First-principles data

Within HSE06-D3(BJ)//r2SCAN+rVV10, the etch step H(g) → H (on the site's neighbour Si), with none of the surface's bonds parted (the first reaction of H• near the Ge-Si back bond of (*Ge)(*Si)GeH2; once the site has reacted with 1 H2) on (2×1) Si0.5Ge0.5(100) with one hydrogen atom chemisorbed on each atom of the surface dimers (near the site: one Si that starts bonded to Si at 2.35, Si at 2.37, Si at 2.38 and Ge at 2.39 Å, 1.22 nm² cell) (remark: its k-points omit Γ, so the gap may be too wide; one random arrangement of the alloy) is found to have a calculated gap of the thin slab with its surface states (before the step) of 2.15 eV, a highest occupied level of the slab (before the step, relative to vacuum) of -5.28 eV, a lowest unoccupied level of the slab (before the step, relative to vacuum) of -3.13 eV and a calculated gap of the thin slab with its surface states (with the products adsorbed) of 0.83 eV.

Within r2SCAN+rVV10, the etch step (*Ge)(*GeH)2Ge(OH) + HF(g) → (*GeH)2GeF(OH) + *GeH (HF breaking the Ge-Ge back bond) on Ge(110), with one H on each top Ge atom (1.36 nm² cell) (remark: its k-points omit Γ, so the gap may be too wide) is found to have a calculated gap of the thin slab with its surface states (before the step) of 2.12 eV, a calculated gap of the thin slab with its surface states (at the transition state) of 1.70 eV and a calculated gap of the thin slab with its surface states (with the products adsorbed) of 2.15 eV.

Within HSE06-D3(BJ)//r2SCAN+rVV10, the reaction O-H* + O-In(OH)2* → (O)2In(OH)* + H2O (condensation; following O-H* + InMe3 → O-InMe2* + CH4 and then O-InMe2* + H2O → O-InMe(OH)* + CH4 and then O-InMe(OH)* + H2O → O-In(OH)2* + CH4; the grafted In is bonded to one O and one OH of the surface) on amorphous SiO2 with 4.1 OH per nm² (1.45 nm² cell) (remark: one patch of a glass that a learned potential made) is found to have a calculated gap of the thin slab with its surface states (before the step) of 6.13 eV, a highest occupied level of the slab (before the step, relative to vacuum) of -8.59 eV, a lowest unoccupied level of the slab (before the step, relative to vacuum) of -2.45 eV, a calculated gap of the thin slab with its surface states (at the transition state) of 6.20 eV, a calculated gap of the thin slab with its surface states (after the step, with any gaseous product gone) of 5.77 eV and a highest occupied level of the slab (after the step, with any gaseous product gone, relative to vacuum) of -8.78 eV.

The etch step SF4(g) → F (on 2 In) + SF3 (on 1 O) (SF4 breaking its S-F bond) on bare C-type (bixbyite) In2O3(111) (1.78 nm² surface cell) was studied in HSE06-D3(BJ)//r2SCAN+rVV10, where its calculated gap of the thin slab with its surface states (before the step) equals 2.35 eV, its highest occupied level of the slab (before the step, relative to vacuum) equals -7.22 eV, its lowest unoccupied level of the slab (before the step, relative to vacuum) equals -4.87 eV and its calculated gap of the thin slab with its surface states (with the products adsorbed) equals 2.39 eV.

The etch step HF(g) → F (on 1 Zr) + H (on 1 O), with the surface's Zr-O formed, and Zr-O parted (HF splitting its H-F bond, starting over Zr and O) on pristine monoclinic ZrO2(001) (1.07 nm² surface cell) was studied in HSE06-D3(BJ)//r2SCAN+rVV10 (remark: the surface is metastable, as it has a lower form), where its calculated gap of the thin slab with its surface states (before the step) equals 5.05 eV, its highest occupied level of the slab (before the step, relative to vacuum) equals -8.05 eV, its lowest unoccupied level of the slab (before the step, relative to vacuum) equals -3.00 eV and its calculated gap of the thin slab with its surface states (with the products adsorbed) equals 5.02 eV.

Within HSE06-D3(BJ)//r2SCAN+rVV10, the reaction N-AlEt2* + N2H4 → N-AlEt(NHNH2)* + C2H6 (co-reactant's ligand exchange; following N-H* + AlEt3 → N-AlEt2* + C2H6; the grafted Al is bonded to one N and two NH2 of the surface) on β-Si3N4(0001) with 6.0 NH2 and 6.0 NH per nm² (1.50 nm² cell) is found to have a calculated gap of the thin slab with its surface states (before the step) of 4.41 eV, a highest occupied level of the slab (before the step, relative to vacuum) of -5.27 eV, a lowest unoccupied level of the slab (before the step, relative to vacuum) of -0.86 eV, a calculated gap of the thin slab with its surface states (at the transition state) of 3.04 eV, a calculated gap of the thin slab with its surface states (after the step, with any gaseous product gone) of 4.26 eV and a highest occupied level of the slab (after the step, with any gaseous product gone, relative to vacuum) of -5.27 eV.

Within HSE06-D3(BJ)//r2SCAN+rVV10, the reaction O-H* + LaCp3 → O-La(C5H5)2* + CpH (first ligand exchange) on hydroxylated α-Al2O3(0001), with 15.3 bridging OH per nm² (1.37 nm² supercell) is found to have a calculated gap of the thin slab with its surface states (before the step) of 5.65 eV, a highest occupied level of the slab (before the step, relative to vacuum) of -6.32 eV, a lowest unoccupied level of the slab (before the step, relative to vacuum) of -0.67 eV, a calculated gap of the thin slab with its surface states (at the transition state) of 4.31 eV, a calculated gap of the thin slab with its surface states (after the step, with any gaseous product gone) of 3.98 eV and a highest occupied level of the slab (after the step, with any gaseous product gone, relative to vacuum) of -5.48 eV.